[transition-state theory on r2SCAN+rVV10] pristine W(110), reaction Mo(MeCp)(CO)2(NO) → O* + C8H7MoNO2* (Mo(MeCp)(CO)2(NO) = dicarbonyl(methylcyclopentadienyl)(nitrosyl)molybdenum) at a full inhibitor layer of bis(dimethylamino)dimethylsilane (bound by SiMe2(NMe2)2 → SiC4H12N* + C2H6N*; 1.3 per nm²), less one molecule per cell,, 1.48 nm² surface unit cell, gas-phase pressure of 10 Pa (remark: not checked against measurements; an upper limit; with estimated vibrations): log₁₀ of the net reaction rate per surface site (s⁻¹) at 150 °C, side reactions ignored = 4.2, log₁₀ of the net reaction rate per surface site (s⁻¹) at 250 °C, side reactions ignored = 4.2, log₁₀ of the net reaction rate per surface site (s⁻¹) at 350 °C, side reactions ignored = 4.1
[transition-state theory on rev-vdW-DF2//r2SCAN+rVV10] amorphous Al2O3 with 7.2 OH per nm², reaction O-H* + WF6 → O-WF5* + HF at a full inhibitor layer of acetic acid (bound by AcOH + OH* → C2H3O2* + H2O; 5.4 per nm²), 1.11 nm² cell, gas at 10 Pa (remark: not checked against measurements; an unconfirmed saddle; one patch of a glass that a learned potential made; the reference layer relaxed to a lower form; the slab has a lower form; with estimated vibrations): log₁₀ of the net reaction rate per surface site (s⁻¹) at 250 °C, side reactions ignored = -23.4, log₁₀ of the net reaction rate per surface site (s⁻¹) at 400 °C, side reactions ignored = -18.3, log₁₀ of the net reaction rate per surface site (s⁻¹) at 550 °C, side reactions ignored = -15.1
[transition-state theory on rev-vdW-DF2//r2SCAN+rVV10] a-HfO2 slab with 6.7 surface OH per nm², reaction [C5H9O2]* + Hf(NMe2)4 → NMe2* + [C5H9O2]Hf(NMe2)3* (Hf(NMe2)4 = tetrakis(dimethylamido)hafnium) at a full inhibitor layer of pivalic acid (bound by tBuCOOH + OH* → C5H9O2* + H2O; 3.3 per nm²), 1.19 nm² surface unit cell, gas-phase pressure of 10 Pa (remark: not checked against measurements; a chelated product may be lower; a higher saddle may lie on the way; a product has no bond to the surface, and might desorb; an unconfirmed saddle; one patch of a glass that a learned potential made; the product can fall back, so it assumes a further step that takes 1 s; with estimated vibrations): log₁₀ of the net reaction rate per surface site (s⁻¹) at 150 °C, side reactions ignored = -28.7, log₁₀ of the net reaction rate per surface site (s⁻¹) at 250 °C, side reactions ignored = -25.9, log₁₀ of the net reaction rate per surface site (s⁻¹) at 350 °C, side reactions ignored = -25.0
[transition-state theory on r2SCAN+rVV10] pristine Mo(110), reaction Ru(tmm)(CO)3 → Ru(tmm)(CO)3* (between the inhibitors; Ru(tmm)(CO)3 = tricarbonyl(trimethylenemethane)ruthenium) at a full inhibitor layer of ethanol (bound by EtOH → C2H5O* + ½ H2; 5.9 per nm²), less one molecule per cell,, 1.54 nm² surface unit cell, gas-phase pressure of 10 Pa (remark: not checked against measurements; a lower path may exist; from a constrained structure, not a true saddle; the inhibitors move aside, over an unknown barrier; the reference layer relaxed to a lower form; the top may be a constrained point on the way into the layer; with estimated vibrations): log₁₀ of the net reaction rate per surface site (s⁻¹) at 150 °C, side reactions ignored = -12.5, log₁₀ of the net reaction rate per surface site (s⁻¹) at 250 °C, side reactions ignored = -10.6, log₁₀ of the net reaction rate per surface site (s⁻¹) at 350 °C, side reactions ignored = -9.2
[transition-state theory on HSE06-D3(BJ)//r2SCAN+rVV10] amorphous WO3 with 4.1 × 10¹⁴ OH/cm² (model of W native oxide), reaction O-H* + Ru(EtCp)2 → O-Ru(EtCp)* + EtCpH (Ru(EtCp)2 = bis(ethylcyclopentadienyl)ruthenium) at a full inhibitor layer of butylphosphonic acid (bound by BuPO3H2 + OH* → PC4H10O3* + H2O; 1.4 per nm²), less one molecule per cell,, 1.46 nm² surface unit cell, gas-phase pressure of 10 Pa (remark: not checked against measurements; from a constrained structure, not a true saddle; one patch of a glass that a learned potential made; the separated products may be too high; with estimated vibrations): log₁₀ of the net reaction rate per surface site (s⁻¹) at 150 °C, side reactions ignored = -7.2, log₁₀ of the net reaction rate per surface site (s⁻¹) at 250 °C, side reactions ignored = -3.2, log₁₀ of the net reaction rate per surface site (s⁻¹) at 350 °C, side reactions ignored = -2.5
[transition-state theory on optB88-vdW//r2SCAN+rVV10] methylated amorphous SiO2 (a model of SiOCH), with 2.8 Si-CH3 and 1.4 OH per nm², reaction O-H* + Mo(NMe2)4 → O-Mo(NMe2)3* + HNMe2 (Mo(NMe2)4 = tetrakis(dimethylamido)molybdenum), 1.45 nm² cell, gas at 10 Pa (remark: r2SCAN+rVV10 missed its lab check on sticking probabilities; its electronic state is in doubt; one patch of a glass that a learned potential made; the slab may have a lower form): log₁₀ of the net reaction rate per surface site (s⁻¹) at 150 °C, side reactions ignored = 4.2, log₁₀ of the net reaction rate per surface site (s⁻¹) at 250 °C, side reactions ignored = 4.1, log₁₀ of the net reaction rate per surface site (s⁻¹) at 350 °C, side reactions ignored = 4.1, log₁₀ of the net reaction rate per surface site (s⁻¹) at 450 °C, side reactions ignored = 4.0
[transition-state theory on r2SCAN+rVV10] bare Ru(0001), reaction Ru(EtCp)2 → C14H17Ru* + H* (by C-H scission; Ru(EtCp)2 = bis(ethylcyclopentadienyl)ruthenium) at a full inhibitor layer of butanoic acid (bound by nPrCOOH → C4H7O2* + ½ H2; 6.3 per nm²), 1.57 nm² cell, gas at 10 Pa (remark: not checked against measurements; a structure isn't fully relaxed; from a constrained structure, not a true saddle; the final products' energy is unknown; the inhibitors move aside, over an unknown barrier; with estimated vibrations): log₁₀ of the net reaction rate per surface site (s⁻¹) at 150 °C, side reactions ignored = -43.3, log₁₀ of the net reaction rate per surface site (s⁻¹) at 250 °C, side reactions ignored = -35.4, log₁₀ of the net reaction rate per surface site (s⁻¹) at 350 °C, side reactions ignored = -29.9
[transition-state theory on rev-vdW-DF2//r2SCAN+rVV10] pristine Cu(111), reaction Ru(tmm)(CO)3 → Ru(tmm)(CO)2* + CO* (Ru(tmm)(CO)3 = tricarbonyl(trimethylenemethane)ruthenium) at a full inhibitor layer of butylamine (bound by BuNH2 → C4H10N* + ½ H2; 6.1 per nm²), less one molecule per cell,, 1.48 nm² surface unit cell, gas-phase pressure of 10 Pa (remark: not checked against measurements; an unconfirmed saddle; the product can fall back, so it assumes a further step that takes 1 s; with estimated vibrations): log₁₀ of the net reaction rate per surface site (s⁻¹) at 150 °C, side reactions ignored = -44.3, log₁₀ of the net reaction rate per surface site (s⁻¹) at 250 °C, side reactions ignored = -38.4, log₁₀ of the net reaction rate per surface site (s⁻¹) at 350 °C, side reactions ignored = -34.3